Calculated properties

Task: estimate the PET-OMat-S (machine-learned potential) result for CoAg2Al (P3m1) (+1.5% uniaxial strain along [11-20]).
Answer: mean atomic volume 15.4 Å³ per atom